Calculated properties

formula, case, functional, remark, result
non-crystalline In–Ga–Zn oxide with [In]:[Ga]:[Zn] = 3:2:1, "In atom (bonded to 6 O at 2.03 to 2.48 Å), undefected host, quenched structure no. 5", HSE06 on r2SCAN geometries, "such values missed their lab check, which had only other elements; a learned potential made the glass", quadrupole coupling C_Q of ¹¹⁵In 310 MHz
non-crystalline In–Ga–Zn oxide with [In]:[Ga]:[Zn] = 2:1:1, "In atom (bonded to 4 O; 3.95 Å from the defect) at an O vacancy holding two H (charge 0; as two H on metals; the missing O was bonded to 3 In; nearest metals In at 1.9 Å, In at 2.1 Å, In at 2.3 Å, In at 3.1 Å and Ga at 3.4 Å)", LAK on r2SCAN geometries, "such values missed their lab check, which had only other elements; a learned potential made the glass", quadrupole coupling C_Q of ¹¹⁵In 131 MHz
In-Zn-O in the amorphous phase (In:Zn at. ratio 2:1), "In atom (bonded to 6 O; to 5 O without the defect; 3.36 Å from the defect) at an O vacancy with one H 3.7 Å away (charge -1; as H on metal; the missing O was bonded to 1 In and 2 Zn; the metals nearest to the vacant site are Zn at 1.7 Å, In at 1.8 Å, Zn at 1.8 Å, Zn at 3.0 Å and In at 3.4 Å)", HSE06 on r2SCAN geometries, "such values missed their lab check, which had only other elements; a learned potential made the glass; it may ionize in a larger cell; metals trap two of the electrons, and in HSE06 such forms are almost never as stable as charge +1", quadrupole coupling C_Q of ¹¹⁵In -180 MHz
amorphous In-Ga oxide (In:Ga = 3:1), "In atom (bonded to 6 O; 3.88 Å from the defect) at an O vacancy (charge 0; the missing O was bonded to 2 In and 2 Ga; nearest metals Ga at 1.7 Å, In at 2.3 Å, Ga at 2.4 Å, In at 2.5 Å and Ga at 3.5 Å)", r²SCAN, "such values missed their lab check, which had only other elements; a learned potential made the glass; the structure isn't a minimum in HSE06; it may ionize in a larger cell", quadrupole coupling C_Q of ¹¹⁵In -258 MHz; field-gradient asymmetry η 0.62